r²SCAN run on Ca2Mg2WSb2O12 (C2/m, #12), temperature: 300 finished: share of the heat-carrying phonons' scattering that is by four-phonon collisions at 300 K by the Boltzmann equation in r2SCAN = 4 %, free path beyond which half of the heat is carried at 300 K by the Boltzmann equation in r2SCAN = 28.9 nm
r²SCAN+rVV10 run on LiSi2P5 (C2/m, #12), temperature: 300 finished: share of the heat-carrying phonons' scattering that is by four-phonon collisions at 300 K by the Boltzmann equation in r2SCAN = 10 %, free path beyond which half of the heat is carried at 300 K by the Boltzmann equation in r2SCAN = 79.6 nm
r²SCAN run on Ce2N2Te (I4/mmm, #139), temperature: 300 finished: share of the heat-carrying phonons' scattering that is by four-phonon collisions at 300 K by the Boltzmann equation in r2SCAN = 13 %, free path beyond which half of the heat is carried at 300 K by the Boltzmann equation in r2SCAN = 16.9 nm
r²SCAN run on NaLuO2 (R-3m, #166), temperature: 300 finished: share of the heat-carrying phonons' scattering that is by four-phonon collisions at 300 K by the Boltzmann equation in r2SCAN = 9 %, free path beyond which half of the heat is carried at 300 K by the Boltzmann equation in r2SCAN = 37.2 nm